Calculated properties

PBEsol+DMFT gives Ni2GaS3 [Cm] (Imm2 order) a long-time d-shell moment in the paramagnet (maximum over sites) of 0.340 Bohr magnetons, a max. d-shell μ_inst of 1.090 Bohr magnetons and an effective mass enhancement of 1.822.
LDA gives monoclinic V3SnO8 [No. 3] a density of states within about 0.4 eV of the Fermi energy of 0.509 states/eV per atom, a near-EF spin polarization of 69.20 % and a maximum atom-resolved spin moment of 0.902 Bohr magnetons.
GGA-PBEsol predicts that rhombohedral Ni2CuAl4 [No. 166] has a formation energy from the elements of -0.26 eV per atom.
SevenNet-0 (machine-learned potential) predicts that tetragonal Ni2PdAl [No. 123] has an elastic constant C44 of 85.67 GPa, an isotropic Poisson ratio (VRH) of 0.338, a vL (polycrystal) of 5.306 km/s, a S-wave velocity of the polycrystalline material of 2.627 km/s and a Debye temperature ΘD from the average sound velocity of 378.7 K.
GGA-PBEsol gives cubic MnCo7 [No. 229] a net magnetic moment μ of 1.89 μB/atom.
r²SCAN gives triclinic ScBiSe3 [No. 2] a formation energy from the elements of -1.16 eV per atom.
MACE-MPA-0 (machine-learned potential) predicts that trigonal LaGaN2 [No. 152] has a cell volume per atom of 15.4 Å^3/atom.
r²SCAN gives GeTl2S4 [C2/m] a cell volume per atom of 23.5 Å^3/atom.